| compound | space group | system | theory | remark | result |
|---|---|---|---|---|---|
| scandium titanium germanide (Sc<sub>3</sub>Ti<sub>2</sub>Ge<sub>3</sub>) | Cmcm, No. 63 | (130)-oriented surface | r2SCAN | - | work function Φ 3.7 eV |
| Zn3PtW4O16 | P-1 | - | r2SCAN+U | - | volume 12 Å3/atom |
| CsZr<sub>6</sub>C<sub>4</sub>Sb<sub>3</sub> | R-3m, No. 166 | - | r2SCAN | - | crystallographic density D<sub>x</sub> 5.97 g cm⁻³; energy relative to competing phases 5 meV/atom; cohesive energy 6.11 eV/atom; density of states at the Fermi level 0.13 per eV per atom |
| YMn2Si2(001) surface | No. 139 | - | r2SCAN | on the Y side of (001), N next to Y, H to Si and Y | r2SCAN activation energy for NH<sub>3</sub> dissociation from the gas phase 0.06 eV; E<sub>a</sub>(NH<sub>3</sub>* dissociation, r2SCAN) 0.93 eV; r2SCAN transition-state energy for NH<sub>3</sub> dissociation 0.06 eV; E<sub>ads</sub>(dissociated NH<sub>3</sub>, adjacent fragments, r2SCAN) -1.51 eV |
| La<sub>2</sub>PbBi intermetallic | Cmcm, No. 63 | (010)-oriented surface | r2SCAN | - | adsorption energy of intact NH<sub>3</sub> (r²SCAN) -0.76 eV |
| aluminum chromium nitride (AlCr<sub>2</sub>N<sub>3</sub>) | P-3m1, No. 164 | compare: mixture | PBEsol | - | volume V from the PBE functional revised for solids (PBEsol) 8.39 Å3/atom; E<sub>form</sub> at the PBEsol level -0.833 eV/atom; largest magnetic moment on any atom in GGA-PBEsol 1.95 Bohr magnetons |
| Nb<sub>4</sub>CS<sub>4</sub> | I4/mcm, No. 140 | nonmagnetic calculation | r2SCAN | - | volume 26 Å3/atom |
| Ba3Ta6Si4O26 | P-62m | (0001) surface | r2SCAN | - | γ<sub>surf</sub> 1.2 J/m2 |
| Ta4Mo9Sb4 | C2/m | - | r2SCAN | - | magnetization M 0.0 μB/atom |
| ZrBi<sub>3</sub> intermetallic | I4/mcm, No. 140 | - | r2SCAN+D4 | - | shear modulus G 9 GPa; Young's modulus 25 GPa |
| lanthanum yttrium palladium silicide (LaYPd<sub>5</sub>Si<sub>2</sub>) | P4/mmm, No. 123 | (112)-oriented surface | r2SCAN | - | γ<sub>surf</sub> 1.4 J/m2 |
| CaSi<sub>2</sub>S<sub>5</sub> | C2/m, No. 12 | - | r2SCAN | - | volume 26 Å3/atom |
| NaCa3AlAs2Se2 | C2/c | (001) surface | r2SCAN+rVV10 | - | γ<sub>surf</sub> 0.5 J/m2 |
| Sm<sub>3</sub>SbO<sub>7</sub> | Cmcm, No. 63 | - | HSE06 | 4f levels left out | calculated E<sub>g</sub> (direct) 4.86 eV; calculated SOC-corrected band gap 4.55 eV |
| KBaPdTaO<sub>6</sub> | R3m, No. 160 | - | r2SCAN+rVV10 | - | crystallographic density D<sub>x</sub> 7.24 g cm⁻³; cohesive energy 5.58 eV/atom |
| FeNiPt intermetallic | Pnma, No. 62 | - | r2SCAN | - | magnetization M 1.4 μB/atom |